Simulation summary

- gas-phase oxidative addition RhCp + PH3 → RhH(PH2)Cp: ωB97X-D3(BJ) change in entropy from reactants to products at 298 K and 1 bar -148.5 J/(mol K), ΔZPE of reaction 8.9 kJ mol⁻¹
- gas-phase reaction Rh(C2H5C5H4)(CO)2 + CH3CH2OH → Rh(CH3CH2O)(CO)2 + C2H5C5H5, EtCpH: 1-ethylcyclopentadiene: ωB97X-D3(BJ) change in entropy from reactants to products at 298 K and 1 bar 12.5 J/(mol K), ΔZPE of reaction -6.7 kJ mol⁻¹
- gas-phase reaction Hf(N(CH3)2)3Cp + cyclo[CH2SiH2CH2SiH2] → Hf(CH2SiH2CH2SiH2(cyclo[CHCHCHCHCH]))(N(CH3)2)3, second reactant: a molecular model of a carbosilane ring of two Si; surface modeled: a low-k organosilicate: ωB97X-D3(BJ) change in entropy from reactants to products at 298 K and 1 bar -163.6 J/(mol K), ΔZPE of reaction 1.4 kJ mol⁻¹
- exchange reaction Ga(C2H5)2(CH3)(g) + Al(CH3)3(g) → Ga(C2H5)(CH3)2(g) + Al(C2H5)(CH3)2(g): ωB97X-D3(BJ) change in entropy from reactants to products at 298 K and 1 bar 17.7 J/(mol K), ΔZPE of reaction 0.3 kJ mol⁻¹
- gas-phase silyl group transfer between RuCl4 and Si2Cl6 producing Ru(SiCl3)Cl3 and SiCl4: ωB97X-D3(BJ) (remark: a ground state's spin is unsure) change in entropy from reactants to products at 298 K and 1 bar -10.7 J/(mol K), ΔZPE of reaction 2.0 kJ mol⁻¹
- exchange reaction SnCl2(g) + SiF4(g) → SnClF(g) + SiClF3(g): ωB97X-D3(BJ) change in entropy from reactants to products at 298 K and 1 bar 18.2 J/(mol K), ΔZPE of reaction -1.8 kJ mol⁻¹
- the gas-phase abstraction Sn(CH3)4 + Cl → Sn(CH2)(CH3)3 + HCl: ωB97X-D3(BJ) change in entropy from reactants to products at 298 K and 1 bar 56.0 J/(mol K), ΔZPE of reaction -18.5 kJ mol⁻¹
- the gas-phase protolysis Rh(CH2CHCH2)3 + CH3CH2OH → Rh(CH2CHCH2)2(CH3CH2O) + CH3CHCH2: ωB97X-D3(BJ) change in entropy from reactants to products at 298 K and 1 bar 17.3 J/(mol K), ΔZPE of reaction -4.8 kJ mol⁻¹
- gas-phase reaction Hf(CH3O)(MeCp)2(CH3) + SiH3NHSiH3 → Hf(N(SiH3)2)(CH3O)(MeCp)(CH3) + MeCpH, second reactant: a molecular model of an imide bridge; surface modeled: silicon nitride; MeCpH: 1-methylcyclopentadiene: ωB97X-D3(BJ) change in entropy from reactants to products at 298 K and 1 bar 33.0 J/(mol K)
- gas-phase reaction Al(CH3CH(CH3)O)(CH3)2 + SiH3NHSiH3 → Al(N(SiH3)2)(CH3)2 + CH3CH(CH3)OH, second reactant: a molecular model of an imide bridge; surface modeled: silicon nitride: ωB97X-D3(BJ) change in entropy from reactants to products at 298 K and 1 bar -20.2 J/(mol K)
- gas-phase abstraction pathway from SiH(CH3)3 + CH3 to SiH(CH2)(CH3)2 + CH4: ωB97X-D3(BJ) change in entropy from reactants to products at 298 K and 1 bar 9.2 J/(mol K), ΔZPE of reaction 3.4 kJ mol⁻¹
- Rh(Me-amd)(CO)2 + HBr → RhBr(CO)2 + HMe-amd (gas phase), HMe-amd: N,N'-dimethylacetamidine, Me-amd: N,N'-dimethylacetamidinate: ωB97X-D3(BJ) change in entropy from reactants to products at 298 K and 1 bar 48.4 J/(mol K), ΔZPE of reaction 12.6 kJ mol⁻¹
- gas-phase silyl group transfer between WO2Cl2 and SiHCl3 producing WO2(SiCl3)Cl and HCl: ωB97X-D3(BJ) change in entropy from reactants to products at 298 K and 1 bar -9.2 J/(mol K), ΔZPE of reaction -7.2 kJ mol⁻¹
- gas-phase reaction in which H2S adds oxidatively to the acetylacetonato complex Rh(acac)(CO) to produce RhH(acac)(SH)(CO), acac: acetylacetonate: ωB97X-D3(BJ) change in entropy from reactants to products at 298 K and 1 bar -154.1 J/(mol K), ΔZPE of reaction 8.0 kJ mol⁻¹
- exchange reaction Ta(CH3)2I3(g) + Al(CH3)3(g) → Ta(CH3)3I2(g) + Al(CH3)2I(g): ωB97X-D3(BJ) change in entropy from reactants to products at 298 K and 1 bar 6.6 J/(mol K), ΔZPE of reaction 0.4 kJ mol⁻¹
- the gas-phase reaction LaCp2Ph → LaCp2 + Ph: PBE0-D3(BJ) (remark: not checked against measurements) ΔS(298 K, 1 bar) for the reaction 183 J/(mol K)
- gas-phase ligand exchange Cu(P(CH3)3)(acac) + Si2H6 → CuH(P(CH3)3) + CH3C(O)CHC(CH3)OSiH2SiH3, acac: acetylacetonate: ωB97X-D3(BJ) change in entropy from reactants to products at 298 K and 1 bar 1.1 J/(mol K), ΔZPE of reaction 1.1 kJ mol⁻¹
- exchange reaction RuOF4(g) + SiH2Cl2(g) → RuH(O)F3(g) + SiHCl2F(g): ωB97X-D3(BJ) (remark: a species has a lower, rearranged form) change in entropy from reactants to products at 298 K and 1 bar 20.1 J/(mol K), ΔZPE of reaction 1.1 kJ mol⁻¹
- gas-phase reaction Co(acac)2 + Cl → Co(CH3C(O)CHC(CH2)O)(acac) + HCl, acac: acetylacetonate: ωB97X-D3(BJ) change in entropy from reactants to products at 298 K and 1 bar 25.4 J/(mol K), ΔZPE of reaction -16.9 kJ mol⁻¹
- gas-phase reaction MoO2(acac)2 + C6H5OH → MoO(OC6H5)(acac)2(OH), second reactant: a molecular model of a phenolic hydroxyl; surface modeled: an oxidised carbon mask, or a resist; acac: acetylacetonate: ωB97X-D3(BJ) (ωB97X-V for some structures) change in entropy from reactants to products at 298 K and 1 bar -191.1 J/(mol K), ΔZPE of reaction -0.6 kJ mol⁻¹
- gas-phase abstraction Mo(PhMe)2 + H → Mo(cyclo[C(CH2)CHCHCHCHCH])(PhMe) + H2: ωB97X-D3(BJ) change in entropy from reactants to products at 298 K and 1 bar 34.9 J/(mol K), ΔZPE of reaction -6.5 kJ mol⁻¹